PBEsol ΔSCF on r2SCAN+rVV10 geometries run on α-quartz SiO2(0001) with 9.7 geminal silanols per nm², Cl atom (bonded to Ta; Cl-Ta 2.26 Å) of intact adsorbed TaCl5, coverage 0.70 per nm² (remark: not checked against measurements) finished: shift in chlorine 2p3/2 binding energy from that of chlorine bonded to tantalum at a distance of 2.27 Å in TaCl₅ vapour = -1.00 eV
r2SCAN ΔSCF on r2SCAN+rVV10 geometries run on bare α-Al2O3(0001), Cl atom (in CH3Cl2Si; bonded to Si, and to Al of the surface) of reacted SiMeCl3 (split into CH3Cl2Si (on Al and O) and Cl (on Al)), coverage 0.73 per nm² (remark: not checked against measurements; other products may be lower) finished: core-level Cl 2p3/2 binding-energy shift (relative to Cl bonded to Si in gaseous SiMeCl3) = -0.66 eV, initial-state part of the Cl 2p3/2 shift (relative to Cl bonded to Si in gaseous SiMeCl3) = 0.45 eV, final-state (screening) part of the Cl 2p3/2 shift (relative to Cl bonded to Si in gaseous SiMeCl3) = -1.11 eV
PBEsol ΔSCF on r2SCAN+rVV10 geometries run on O-terminated TiN(111) (1 ML of O on the sites of the next N layer, with H on one third of the O atoms), Cl atom (bonded to Zr; accepting an H bond from O; one of 4 alike) of intact adsorbed ZrCl4, adsorbed at a surface density of 1.08 × 10¹⁴ per cm² (remark: not checked against measurements; an idealized termination) finished: Cl 2p3/2 core-electron binding energy shift (ΔCEBE) relative to Cl bound to Zr in an isolated ZrCl₄ molecule once the adsorbate-free substrate's work function is added = -3.91 eV
PBEsol ΔSCF on r2SCAN+rVV10 geometries run on amorphous HfO2 with 6.7 OH per nm², Cl atom (bonded to Hf of the surface) of reacted Si(nPr)Cl3 (split into C3H7Cl2Si (on O) and Cl (on Hf)), coverage 0.84 per nm² (remark: not checked against measurements; one small patch, and a learned potential made the glass; other products may be lower) finished: core-level Cl 2p3/2 binding-energy shift (relative to Cl bonded to Si in gaseous Si(nPr)Cl3) = -3.33 eV
r2SCAN ΔSCF on r2SCAN+rVV10 geometries run on Ir(111) surface with a 1/4 ML (2×2) oxygen overlayer in fcc hollow sites, Cl atom (in Cl3Si; bonded to Si, and to Ir of the surface) of reacted Si2Cl6 (split into Cl2Si (on Ir and O), Cl3OSi (with O from the slab, on Ir) and Cl (on Ir)), adsorbed at a surface density of 0.98 × 10¹⁴ per cm² (remark: not checked against measurements; other products may be lower) finished: Cl 2p3/2 core-electron binding energy shift (ΔCEBE) relative to Cl bound to Si in an isolated Si₂Cl₆ molecule once the adsorbate-free substrate's work function is added = -1.16 eV, ΔBE_initial(Cl 2p3/2) vs. Cl bonded to Si in Si₂Cl₆(g), with Φ of the adsorbate-free surface added = 1.04 eV, final-state relaxation contribution to the Cl 2p3/2 chemical shift from chlorine bonded to silicon in the free Si₂Cl₆ molecule, vacuum-referenced by adding the adsorbate-free surface's work function = -2.20 eV
r2SCAN ΔSCF on r2SCAN+rVV10 geometries run on pristine Mo(110), Cl atom (bonded to 3 Mo of the surface) of the adsorbed product of the step TiCl4 → TiCl3* + Cl*, adsorbed at a surface density of 0.89 × 10¹⁴ per cm² (remark: not checked against measurements; the product may have lower forms) finished: Cl 2p3/2 core-electron binding energy shift (ΔCEBE) relative to Cl bound to Ti in an isolated TiCl₄ molecule once the adsorbate-free substrate's work function is added = -2.01 eV, ΔBE_initial(Cl 2p3/2) vs. Cl bonded to Ti in TiCl₄(g), with Φ of the adsorbate-free surface added = 0.64 eV, final-state relaxation contribution to the Cl 2p3/2 chemical shift from chlorine bonded to titanium in the free TiCl₄ molecule, vacuum-referenced by adding the adsorbate-free surface's work function = -2.65 eV
PBEsol ΔSCF on r2SCAN+rVV10 geometries run on pristine Ru(0001), Cl atom (in Cl4W; bonded to W, and to Ru of the surface; one of 3 alike) of the adsorbed product of the step WCl5 → WCl4* + Cl*, adsorbed at a surface density of 0.99 × 10¹⁴ per cm² (remark: not checked against measurements; the product may have lower forms) finished: Cl 2p3/2 core-electron binding energy shift (ΔCEBE) relative to Cl bound to H in an isolated HCl molecule once the adsorbate-free substrate's work function is added = -3.27 eV
r2SCAN ΔSCF on r2SCAN+rVV10 geometries run on hydroxylated (0001) slab of wurtzite ZnO (bridging OH: 5.6 nm⁻²), Cl atom (bonded to Mo, and to Zn of the surface; Cl-Mo 2.48 Å, Cl-surface Zn 2.42 Å) of intact adsorbed MoO2Cl2, adsorbed at a surface density of 0.92 × 10¹⁴ per cm² (remark: not checked against measurements; the slab has an unscreened polarization field; partly dissociated, with a bond stretched by over 18%; a bond of the surface opens) finished: Cl 2p3/2 binding energy minus that of Cl bonded to Mo in gaseous MoO₂Cl₂ = -4.09 eV, initial-state component of the Cl 2p3/2 binding energy shift with respect to Cl bound to Mo in gaseous MoO₂Cl₂ = -2.67 eV, screening contribution to the Cl 2p3/2 binding energy shift with respect to Cl bound to Mo in gaseous MoO₂Cl₂ = -1.42 eV
r2SCAN ΔSCF on r2SCAN+rVV10 geometries run on Si(100)-(2×1) with every dimer capped by one NH₂ and one H, the NH₂ groups aligned on one side of the row, Cl atom (bonded to Al; accepting an H bond from N) of intact adsorbed AlMe2Cl, adsorbed at a surface density of 0.85 × 10¹⁴ per cm² (remark: not checked against measurements) finished: core-level Cl 2p3/2 binding-energy shift (relative to Cl bonded to Al in gaseous AlMe2Cl) = -2.60 eV, initial-state part of the Cl 2p3/2 shift (relative to Cl bonded to Al in gaseous AlMe2Cl) = -0.93 eV, final-state (screening) part of the Cl 2p3/2 shift (relative to Cl bonded to Al in gaseous AlMe2Cl) = -1.67 eV
HSE06 ΔSCF on r2SCAN+rVV10 geometries run on adsorbate-free β-Si₃N₄(0001), Cl atom (bonded to Si of the surface; Cl-surface Si 2.02 Å; one of 3 alike) of the adsorbed product of the step HfCl3* → HfCl2* + Cl* (earlier: HfCl4 dissociates at its bond to Cl), adsorbed at a surface density of 0.67 × 10¹⁴ per cm² (remark: not checked against measurements; the surface is metastable, as it has a lower form; the product may have lower forms) finished: Cl 2p3/2 binding energy minus that of Cl bonded to Hf in gaseous HfCl₄ = -1.64 eV
r2SCAN ΔSCF on r2SCAN+rVV10 geometries run on pristine Cu(111), Cl atom (bonded to Hf) of intact adsorbed HfCp2Cl2, adsorbed at a surface density of 1.14 × 10¹⁴ per cm² (remark: not checked against measurements; the hole is probably overscreened in this small cell; a charge-transfer final state, so the main line may lie higher) finished: core-level Cl 2p3/2 binding-energy shift (relative to Cl bonded to Hf in gaseous HfCp2Cl2, after adding the adsorbate-free surface's work function) = -0.27 eV, final-state (screening) part of the Cl 2p3/2 shift (relative to Cl bonded to Hf in gaseous HfCp2Cl2, after adding the adsorbate-free surface's work function) = -1.28 eV
HSE06 ΔSCF on r2SCAN+rVV10 geometries run on a-InGaZnO₄ (6.9 OH/nm²), Cl atom (bonded to Ga of the surface) of reacted MoO2Cl2 (split into ClMoO2 (on O) and Cl (on Ga)), adsorbed at a surface density of 0.86 × 10¹⁴ per cm² (remark: not checked against measurements; one small patch, and a learned potential made the glass; the surface is metastable, as it has a lower form; other products may be lower) finished: Cl 2p3/2 binding energy minus that of Cl bonded to Mo in gaseous MoO₂Cl₂ = -3.03 eV
PBEsol ΔSCF on r2SCAN+rVV10 geometries run on bare Al(111), Cl atom (bonded to B) of intact adsorbed BCl3, coverage 0.91 per nm² (remark: not checked against measurements) finished: Cl 2p3/2 core-electron binding energy shift (ΔCEBE) relative to Cl bound to B in an isolated BCl₃ molecule once the adsorbate-free substrate's work function is added = -3.49 eV
RPBE ΔSCF on r2SCAN+rVV10 geometries run on bare CoSi2(111), ending in a Si-Co-Si trilayer, Cl atom (bonded to Ti; Cl-Ti 2.22 Å) of intact adsorbed TiCl4, coverage 0.91 per nm² (remark: not checked against measurements; at best metastable, as a reacted form is lower) finished: Cl 2p3/2 core-electron binding energy shift (ΔCEBE) relative to Cl bound to Ti in an isolated TiCl₄ molecule once the adsorbate-free substrate's work function is added = -2.66 eV
RPBE ΔSCF on r2SCAN+rVV10 geometries run on pristine (010) facet of Pnma NiSi (smallest lattice constant b), Cl atom (bonded to Sn, and to Si of the surface; one of 2 alike) of intact adsorbed SnCl4, adsorbed at a surface density of 0.89 × 10¹⁴ per cm² (remark: not checked against measurements; the thin slab distorts; the surface is metastable, as it has a lower form; partly dissociated, with a bond stretched by over 18%; at best metastable, as a reacted form is lower) finished: Cl 2p3/2 core-electron binding energy shift (ΔCEBE) relative to Cl bound to Sn in an isolated SnCl₄ molecule once the adsorbate-free substrate's work function is added = -2.62 eV